Computed values

Crystal & Symmetry & Case & Theory & Remark & Result \\
\hline
amorphous InGaZnO$_{4}$ & - & O atom (bonded to 1 In and 2 Ga; to 2 In and 2 Ga without the defect; 2.21 Å from the defect) at an O vacancy (charge +2; the missing O was bonded to 1 In and 2 Ga; nearest metals Ga at 1.9 Å, Ga at 2.2 Å, In at 2.3 Å, Zn at 2.8 Å and Zn at 2.9 Å) & r²SCAN & not checked against measurements; a learned potential made the glass; without the cell's charged background, about 0.2 eV higher per unit of positive charge; with the core hole its sign may differ & initial-state O 1s binding-energy shift (relative to its element's mean in the defect-free film) 0.80 eV; initial-state O 1s binding-energy shift (relative to the same atom without the defect) 0.82 eV \\
CuAu-ordered GaAlAs2 & P-4m2 & Na on Al's site, an ordered alloy & HSE & this charge state isn't settled & distance from the Na atom to its nearest neighbour, As (charge +1) 2.72 Å; displacement of the Na atom from the lattice site (charge +1) 0.37 Å \\
ZnCdPt$_{2}$ & P4/mmm & monocrystalline, zero surface specularity, mean over crystallographic orientations & RPBE + a Boltzmann size-effect model & not checked against measurements; its bulk resistivity comes from a calculation that missed its lab check & square-wire resistivity at 295 K (5 nm wide) 27.8 μΩ cm; square-wire resistivity at 295 K (10 nm wide) 16.1 μΩ cm; square-wire resistivity at 295 K (20 nm wide) 10.2 μΩ cm; square-wire resistivity at 295 K (50 nm wide) 6.49 μΩ cm \\
step in which adsorbed NH$_{3}$ and adsorbed F react to give adsorbed NH$_{2}$ and adsorbed HF on Ir(111) & - & - & harmonic transition-state theory on r2SCAN+rVV10//rev-vdW-DF2 & the same calculation in rev-vdW-DF2 missed its lab check on barriers; a lower minimum lies just before the saddle & log10 of the forward rate constant in s⁻¹ (200 °C, per site at unit coverages) 3.8; log10 of the forward rate constant in s⁻¹ (300 °C, per site at unit coverages) 5.4; log10 of the forward rate constant in s⁻¹ (400 °C, per site at unit coverages) 6.6 \\
Rh & Fm-3m & lanthanum diffusion by exchange with a vacancy, substituting for Rh, as a complex with a vacant Rh site & PBEsol on r2SCAN geometries & not checked against measurements & migration barrier (in all three dimensions) 2.21 eV; top of the highest hop in which the guest moves (above the lowest guest-vacancy pair) 2.21 eV; solute-vacancy binding energy (positive if they attract) 1.25 eV \\
3C-SiC & - & carbon-site zirconium (Zr$_{C}$), 1×10²⁰ cm⁻³ neutral defects, zirconium relaxed off-site into a vacancy–interstitial-like configuration, at 300 K in the relaxation time approximation & PBEsol (partly with r2SCAN force constants) + T-matrix and Boltzmann transport & the same calculation in r2SCAN missed its lab check; may not be converged in the phonon mesh; from a small supercell, whose images affect the defect strongly & phonon frequency (below which 50% of the heat is carried) 1.8 THz; phonon mean free path (below which 50% of the heat is carried) 1500 nm \\
process Mo(NH)(OH)(a) → Mo(H$_{2}$O)N(a) on a β-Mo$_{2}$N(001) slab terminated by Mo/N & - & - & rev-vdW-DF2 & this method missed its lab check & activation barrier from the adsorbed reactant 2.28 eV \\
ZrHfO$_{4}$ & P2$_{1}$ & zirconium-site sodium (Na$_{Zr}$), atomically ordered alloy & HSE & the host's gap may be too narrow & transition level above valence band (0/-1) 1.02 eV; transition level below conduction band (0/-1) 4.73 eV; transition level above valence band (-1/-3) 1.49 eV; transition level below conduction band (-1/-3) 4.25 eV \\
antiparallel bilayer of BN in Ab Ba stacking & - & stacking listed bottom to top, anions in uppercase & HSE06 on r2SCAN+rVV10 geometries & not checked against measurements; the conduction edge is a shallow state that may depend on the vacuum's width & calculated band gap 5.8 eV \\
TiB$_{2}$ & P6/mmm & tungsten diffusion by exchange with a vacancy, Ti sublattice, paired with V_Ti, rich limits at the elemental references or the onset of spontaneous vacancy formation, other compounds not considered & PBEsol on r2SCAN geometries & the same calculation in r2SCAN missed its lab check; may not be converged with the cell's size; diffusion in real samples may be far faster & activation energy of diffusion with equilibrium vacancies (Ti-rich) 13.00 eV; activation energy of diffusion with equilibrium vacancies (B-rich) 9.61 eV \\
Al$_{2}$O$_{3}$ & R-3c & α-Al2O3 structure type, shear plane (0001), shear direction [1-100], other σ$_{ij}$ = 0 & r²SCAN & - & distance between the Al-O neighbours that the load stretches most (at 0% shear strain) 1.967 Å; distance between the Al-O neighbours that the load stretches most (at 1.4% shear strain) 1.984 Å; distance between the Al-O neighbours that the load stretches most (at 3.5% shear strain) 2.010 Å; distance between the Al-O neighbours that the load stretches most (at 7% shear strain) 2.061 Å; distance between the Al-O neighbours that the load stretches most (at 10.5% shear strain) 2.125 Å; distance between the Al-O neighbours that the load stretches most (at 14% shear strain) 2.207 Å \\
a-InGaZnO (In:Ga:Zn = 5:1:3) & - & O atom (bonded to 3 In and 1 Zn; 3.58 Å from the defect) at an O vacancy holding two H (charge 0; as two H on metals; the missing O was bonded to 2 In and 1 Zn; nearest metals In at 2.1 Å, In at 2.1 Å, Zn at 2.2 Å, In at 3.2 Å and Zn at 3.2 Å) & HSE06 on r2SCAN geometries & such values missed their lab check; a learned potential made the glass & quadrupole coupling C_Q of ¹⁷O -1.40 MHz \\